{"formula": "Be2Li3NaF8 (001) surface", "sg": "#51", "case": "another cut", "xc": "r2SCAN", "remark": "may be polar", "surface formation energy [J m⁻²]": 2.1}
{"formula": "Nb3Al5Ga6MgO24 (20-1) surface", "sg": "#8", "xc": "r2SCAN", "remark": "may be polar", "surface formation energy [J m⁻²]": 1.3}
{"formula": "In2Cu2Cs2Te5 (101) surface", "sg": "#82", "xc": "r²SCAN+rVV10", "surface formation energy [J m⁻²]": 0.3}
{"formula": "KTaSe3", "sg": "P63/mmc", "case": "(30-31) surface", "xc": "r²SCAN+rVV10", "surface formation energy [J m⁻²]": 0.3}
{"formula": "Bi2CdSr2 (130) surface", "sg": "#36", "xc": "r²SCAN+rVV10", "surface formation energy [J m⁻²]": 0.6}
{"formula": "CaBa4Sb3O12 (100) surface", "sg": "#229", "xc": "r2SCAN", "surface formation energy [J m⁻²]": 0.7}
{"formula": "ordered Mg0.8Cd0.2S (100) surface", "sg": "#87", "xc": "r2SCAN", "surface formation energy [J m⁻²]": 0.6}
{"formula": "YBiZrO5", "sg": "R3m", "case": "(10-11) surface", "xc": "r²SCAN+rVV10", "surface formation energy [J m⁻²]": 1.1}
{"formula": "KLiMgSiS4", "sg": "I-4", "case": "(112) surface", "xc": "r²SCAN+rVV10", "surface formation energy [J m⁻²]": 0.6}
{"formula": "Ni2TcNb5B6 (101) surface", "sg": "#8", "case": "no spin", "xc": "r2SCAN", "surface formation energy [J m⁻²]": 3.2}
{"formula": "BeHfGe (10-11) surface", "sg": "#194", "xc": "r2SCAN", "surface formation energy [J m⁻²]": 2.0}
{"formula": "BONH2", "sg": "P21/m", "case": "(012) surface", "xc": "r²SCAN+rVV10", "surface formation energy [J m⁻²]": 0.1}